DFT results

According to HSE06 hybrid DFT, a defect pair of substitutional S on the O site and substitutional Ta on the Hf site in monoclinic HfO$_2$ (charge 0, spin 1/2, on the O site with 3 Hf at a mean 2.08 Å, about C1 symmetry, nucleus: O with 1 Ta at 2.11 Å and 3 Hf at 2.15 to 2.24 Å, 2.11 Å from the atom with the most spin) has a smallest-magnitude principal value of the ¹⁷O hyperfine tensor of 2.37 MHz, a ¹⁷O principal hyperfine coupling constant (middle by magnitude) of 2.69 MHz, a ¹⁷O principal hyperfine coupling constant (largest in magnitude) of -6.63 MHz and an A$_{iso}$^core(¹⁷O) of 0.97 MHz.
According to HSE06 hybrid DFT, Pt on Hf's site in HfZrO4 [Pc] (polar orthorhombic phase, Hf and Zr in alternate (001) planes, charge -1, spin 1/2, about C1 symmetry, nucleus: O with 2 Zr at 2.06 to 2.16 Å and 1 Hf at 2.10 Å, 2.63 Å from the atom with the most spin) has a smallest-magnitude principal value of the ¹⁷O hyperfine tensor of -18.8 MHz, a ¹⁷O principal hyperfine coupling constant (middle by magnitude) of -18.9 MHz, a ¹⁷O principal hyperfine coupling constant (largest in magnitude) of -39.2 MHz and an A$_{iso}$^core(¹⁷O) of 5.18 MHz.
At the HSE06 hybrid DFT level, Ni at an interstitial site in alpha-Al$_2$O$_3$ (charge +3, spin 1/2, about Ci symmetry, nucleus: O with 1 Ni at 1.85 Å and 4 Al at 1.91 to 2.17 Å, 1.85 Å from the atom with the most spin, mean of 2 alike) shows a smallest-magnitude principal value of the ¹⁷O hyperfine tensor of -9.65 MHz, a ¹⁷O principal hyperfine coupling constant (middle by magnitude) of -10.0 MHz, a ¹⁷O principal hyperfine coupling constant (largest in magnitude) of -12.8 MHz and an A$_{iso}$^core(¹⁷O) of -0.77 MHz.
At the HSE06 hybrid DFT level, substitutional Ti on the Hf site in HfSiO$_4$ [I4$_1$/amd, no. 141] (charge -2, spin 1, about Cs symmetry, nucleus: O with 1 Si at 1.60 Å, 1 Hf at 2.15 Å and 1 Ti at 2.19 Å, 2.19 Å from the atom with the most spin, mean of 2 alike) shows a smallest-magnitude principal value of the ¹⁷O hyperfine tensor of 0.89 MHz, a ¹⁷O principal hyperfine coupling constant (middle by magnitude) of 1.40 MHz, a ¹⁷O principal hyperfine coupling constant (largest in magnitude) of 2.49 MHz and an A$_{iso}$^core(¹⁷O) of -0.03 MHz.
According to HSE06 hybrid DFT, a defect pair of substitutional La on the Zr site and substitutional N on the O site in monoclinic ZrO$_2$ [P2$_1$/c, no. 14] (charge +1, spin 1/2, on the O site with 3 Zr at a mean 2.09 Å, about C1 symmetry, nucleus: O with 3 Zr at 2.08 to 2.17 Å, 2.62 Å from the atom with the most spin) has a smallest-magnitude principal value of the ¹⁷O hyperfine tensor of -0.04 MHz, a ¹⁷O principal hyperfine coupling constant (middle by magnitude) of -0.42 MHz, a ¹⁷O principal hyperfine coupling constant (largest in magnitude) of -14.9 MHz and an A$_{iso}$^core(¹⁷O) of 3.92 MHz.
At the HSE06 hybrid DFT level, a defect pair of substitutional Cl on the O site and substitutional Mg on the Ga site in beta-Ga$_2$O$_3$ [C2/m, no. 12] (charge +1, spin 1/2, on the O site with 3 Ga at a mean 1.91 Å and the Ga site with 6 O at a mean 2.00 Å, about C1 symmetry, nucleus: O with 2 Ga at 1.82 Å and 1 Mg at 1.95 Å, 2.82 Å from the atom with the most spin) shows a smallest-magnitude principal value of the ¹⁷O hyperfine tensor of -0.68 MHz, a ¹⁷O principal hyperfine coupling constant (middle by magnitude) of -0.83 MHz, a ¹⁷O principal hyperfine coupling constant (largest in magnitude) of -18.8 MHz and an A$_{iso}$^core(¹⁷O) of 4.78 MHz.
At the HSE06 hybrid DFT level, Al on Ge's site next to F on O's site in alpha-quartz GeO2 [P3121] (charge +1, spin 1/2, about C1 symmetry, nucleus: O with 1 Al at 1.82 Å and 1 Ge at 1.84 Å, with the most spin) (remark: HSE06, which gave the structure, may spread the hole too far) shows a smallest-magnitude principal value of the ¹⁷O hyperfine tensor of 71.2 MHz, a ¹⁷O principal hyperfine coupling constant (middle by magnitude) of 73.3 MHz, a ¹⁷O principal hyperfine coupling constant (largest in magnitude) of -295 MHz and an A$_{iso}$^core(¹⁷O) of 103 MHz.
According to HSE06 hybrid DFT, substitutional Si on the Y site in cubic Y$_2$O$_3$ (charge +2, spin 1/2, on the Y site with 6 O at a mean 2.28 Å, about C1 symmetry, nucleus: O with 1 Si at 1.68 Å and 3 Y at 2.53 to 2.79 Å, 2.92 Å from the atom with the most spin) has a smallest-magnitude principal value of the ¹⁷O hyperfine tensor of 2.23 MHz, a ¹⁷O principal hyperfine coupling constant (middle by magnitude) of 2.34 MHz, a ¹⁷O principal hyperfine coupling constant (largest in magnitude) of -12.8 MHz and an A$_{iso}$^core(¹⁷O) of 4.02 MHz.
At the HSE06 hybrid DFT level, substitutional Cd on the Si site in alpha-quartz SiO$_2$ [P3$_2$21, no. 154] (charge +2, spin 2, about C2 symmetry, nucleus: O with 2 Si at 1.59 to 1.63 Å, 2.47 Å from the atom with the most spin, mean of 2 alike) (remark: a lower, rearranged state exists; the ground state is unsure) shows a smallest-magnitude principal value of the ¹⁷O hyperfine tensor of 3.27 MHz, a ¹⁷O principal hyperfine coupling constant (middle by magnitude) of 3.37 MHz, a ¹⁷O principal hyperfine coupling constant (largest in magnitude) of -10.9 MHz and an A$_{iso}$^core(¹⁷O) of 3.92 MHz.
At the HSE06 hybrid DFT level, B on Mg's site next to Ti on Mg's site in MgO [Fm-3m] (charge 0, spin 3/2, about C1 symmetry, nucleus: O with 5 Mg at 1.96 to 2.05 Å, 4.81 Å from the atom with the most spin) (remark: a state with opposed spins is lower; the ground state is unsure) shows a smallest-magnitude principal value of the ¹⁷O hyperfine tensor of -13.2 MHz, a ¹⁷O principal hyperfine coupling constant (middle by magnitude) of -13.2 MHz, a ¹⁷O principal hyperfine coupling constant (largest in magnitude) of -18.2 MHz and an A$_{iso}$^core(¹⁷O) of 1.03 MHz.